Calculated properties

[r²SCAN] Sc2Cu4Ga3 (Cmce, orthorhombic): states at the Fermi level = 0.51 per eV per atom
[r²SCAN] NiAs-type NiBi: states at the Fermi level = 0.63 per eV per atom